HSE06 on r²SCAN+rVV10 geometries run on a free-standing (010) film of 6 cation layers cut from polar orthorhombic (Pca21) ZrO2, polar axis c, with 4 H2O taken up on each face per 27 Å² cell (remark: not checked against measurements) finished: E_form from bulk monoclinic P21/c and free molecular H₂O at 0 K = -108.2 meV per cation, energy of the uncleaved crystal above the bulk monoclinic phase (space group P21/c) = 62.7 meV per cation
PBEsol on r²SCAN+rVV10 geometries run on isolated slab with 8 metal-atom layers built from bulk P21/c HfO₂ in the (011) orientation, with 3 adsorbed H₂O per face in a 37 Å² surface unit cell (remark: not checked against measurements) finished: E_form from bulk monoclinic P21/c and free molecular H₂O at 0 K = -76.5 meV per cation
one-shot HSE06 on r²SCAN+rVV10 orbitals and geometries run on free-standing (010) slab of nonpolar orthorhombic (Pbcn) Hf₀.₅Zr₀.₅O₂ with 6 cation layers, indices defined for lattice constants 4.9, 5.7, 5.2 Å, hafnium and zirconium occupying alternate planes, double-sided adsorption with 2 H₂O per side in a 26 Å² cell (remark: not checked against measurements; it may have no barrier to the lower form; only metastable) finished: E_form from bulk monoclinic P21/c and free molecular H₂O at 0 K = 78.1 meV per cation